DFT results

With HSE06, we obtain for a Si dangling bond (backed by two Si and one O) near the interface of SiO2 on Si(001) (1.2 Å into the Si from interface 1, total charge 0, reaction: Si-H + H′2 → Si-H′ + HH′) (remark: one path at one site in one model; this method missed its lab check) an E_rel of the initial state (ref. charge-neutral passivated site alone and free H₂) of 0.01 eV, a transition-state energy relative to the isolated neutral passivated site and gas-phase H₂ of 2.09 eV and an EFS relative to isolated neutral passivated site + H₂(g) of 0.57 eV.
Calculations on an As dangling bond backed by one As atom, one Ga atom and one In atom near the Al₂O₃ interface with the As-terminated (001) face of In₀.₅Ga₀.₅As (1.3 Å into the In0.5Ga0.5As from interface 1, the upper As-terminated (001) face of In0.5Ga0.5As against Al2O3, total charge 0, reaction: As-H + H′2 → As-H′ + HH′) with r2SCAN+rVV10 (remark: one path at one site in one model; not checked against measurements) yield an E_rel of the initial state (ref. charge-neutral passivated site alone and free H₂) of 0.01 eV, a transition-state energy relative to the isolated neutral passivated site and gas-phase H₂ of 2.15 eV and an EFS relative to isolated neutral passivated site + H₂(g) of 0.47 eV.
Calculations on a Si dangling bond (backed by one Ge, one O and one Si) near the interface of HfO2/SiO2 on Si0.75Ge0.25(001) strained to Si (0.6 Å into the Si0.75Ge0.25 from interface 1, the upper (001) face of Si0.75Ge0.25 against SiO2, total charge 0, reaction: Si-H + H′2 → Si-H′ + HH′) with HISS (remark: one path at one site in one model; an end point may not be fully relaxed; the same calculation in HSE06 missed its lab check) yield an E_rel of the initial state (ref. charge-neutral passivated site alone and free H₂) of 0.53 eV and an EFS relative to isolated neutral passivated site + H₂(g) of 0.26 eV.
With HISS, we obtain for an N dangling bond (backed by three Ga) near the interface of Al2O3 on Al0.25Ga0.75N(0001) (1.0 Å into the Al0.25Ga0.75N from interface 2, the N face, (000-1), of Al0.25Ga0.75N against Al2O3, total charge 0, reaction: N-H + H′2 → N-H′ + HH′) (remark: one path at one site in one model; not checked against measurements) an E_rel of the initial state (ref. charge-neutral passivated site alone and free H₂) of 0.83 eV and an EFS relative to isolated neutral passivated site + H₂(g) of 0.83 eV.
With RPBE, we obtain for a Si dangling bond (backed by three Si) near the interface of Al2O3 on Si(001) (0.9 Å into the Si from interface 1, the upper (001) face of Si against Al2O3, total charge 0, reaction: Si-H + H′2 → Si-H′ + HH′) (remark: one path at one site in one model; the same calculation in HSE06 missed its lab check) an E_rel of the initial state (ref. charge-neutral passivated site alone and free H₂) of 0.66 eV and an EFS relative to isolated neutral passivated site + H₂(g) of 0.66 eV.
Calculations on a near-interface N dangling bond back-bonded to two Si for Si₃N₄ on polar GaN faces (2.7 Å into the amorphous Si3N4 from interface 1, the Ga face, (0001), of GaN against Si3N4, total charge 0, reaction: N-H + H′2 → N-H′ + HH′) with HSE06 (remark: one path at one site in one model; the bonds that change differ from those named; an end point may not be fully relaxed; the path dips below its start; not checked against measurements) yield an E_rel of the initial state (ref. charge-neutral passivated site alone and free H₂) of 1.93 eV.
Calculations on a C dangling bond (backed by three C, a C on a Si site of the top layer) near the interface of SiO2 on the polar faces of 4H-SiC (model 4) (0.9 Å into the 4H-SiC from interface 1, the Si face, (0001), of 4H-SiC against SiO2, total charge 0, reaction: C-H + H′2 → C-H′ + HH′) with r2SCAN+rVV10 (remark: one path at one site in one model; the same calculation in HSE06 missed its lab check) yield an E_rel of the initial state (ref. charge-neutral passivated site alone and free H₂) of 0.03 eV, a transition-state energy relative to the isolated neutral passivated site and gas-phase H₂ of 4.19 eV and an EFS relative to isolated neutral passivated site + H₂(g) of 0.03 eV.
Calculations on three-coordinated Ge defect (2 × Ge, 1 × O neighbors) near the interface of Ge(001) with GeO₂ (0.9 Å into the Ge from interface 1, total charge 0, reaction: Ge-H + H′2 → Ge-H′ + HH′) with r2SCAN+rVV10 (remark: one path at one site in one model; an end point may not be fully relaxed; not checked against measurements) yield an E_rel of the initial state (ref. charge-neutral passivated site alone and free H₂) of 0.26 eV.
Calculations on Si dangling bond with two N and one O back bonds near the Si(001)/Si₄O₅N₂ interface (1.9 Å into the amorphous Si4O5N2 from interface 1, total charge 0, reaction: Si-H + H′2 → Si-H′ + HH′) with RPBE (remark: one path at one site in one model; not checked against measurements) yield an E_rel of the initial state (ref. charge-neutral passivated site alone and free H₂) of 0.19 eV, a transition-state energy relative to the isolated neutral passivated site and gas-phase H₂ of 2.90 eV and an EFS relative to isolated neutral passivated site + H₂(g) of 0.12 eV.
With r2SCAN, we obtain for a Si dangling bond (backed by two Si and one O) near the interface of HfO2/SiO2 on Si(001) (0.6 Å into the Si from interface 1, the upper (001) face of Si against SiO2, total charge 0, reaction: Si-H + H′2 → Si-H′ + HH′) (remark: one path at one site in one model; the same calculation in HSE06 missed its lab check) an E_rel of the initial state (ref. charge-neutral passivated site alone and free H₂) of 0.57 eV and an EFS relative to isolated neutral passivated site + H₂(g) of 0.09 eV.
With r2SCAN, we obtain for an N dangling bond (backed by three Ga) near the interface of Al2O3 on GaN(0001) (1.1 Å into the GaN from interface 2, the N face, (000-1), of GaN against Al2O3, total charge 0, reaction: N-H + H′2 → N-H′ + HH′) (remark: one path at one site in one model; not checked against measurements) an E_rel of the initial state (ref. charge-neutral passivated site alone and free H₂) of 0.97 eV, a transition-state energy relative to the isolated neutral passivated site and gas-phase H₂ of 2.80 eV and an EFS relative to isolated neutral passivated site + H₂(g) of 0.97 eV.
With RPBE, we obtain for a 2Al+1Ga-backed N dangling-bond trap near Si₃N₄ on polar-face Al₀.₂₅Ga₀.₇₅N (0.8 Å into the Al0.25Ga0.75N from interface 2, the N face, (000-1), of Al0.25Ga0.75N against Si3N4, total charge 0, reaction: N-H + H′2 → N-H′ + HH′) (remark: one path at one site in one model; an end point may not be fully relaxed; not checked against measurements) an E_rel of the initial state (ref. charge-neutral passivated site alone and free H₂) of 0.78 eV.
With HSE06+D3(BJ), we obtain for an O dangling bond (backed by one Hf) near the interface of amorphous HfO2 on monolayer WSe2 (1.2 Å into the amorphous HfO2 from interface 1, total charge 0, reaction: O-H + H′2 → O-H′ + HH′) (remark: one path at one site in one model; not checked against measurements) an E_rel of the initial state (ref. charge-neutral passivated site alone and free H₂) of -0.18 eV and an EFS relative to isolated neutral passivated site + H₂(g) of -0.18 eV.
With HISS, we obtain for a Si dangling bond (backed by three O) near the interface of SiO2 on Si0.75Ge0.25(001) strained to Si (3.6 Å into the amorphous SiO2 from interface 2, total charge 0, reaction: Si-H + H′2 → Si-H′ + HH′) (remark: one path at one site in one model; the same calculation in HSE06 missed its lab check) an E_rel of the initial state (ref. charge-neutral passivated site alone and free H₂) of 0.33 eV, a transition-state energy relative to the isolated neutral passivated site and gas-phase H₂ of 2.85 eV and an EFS relative to isolated neutral passivated site + H₂(g) of 0.00 eV.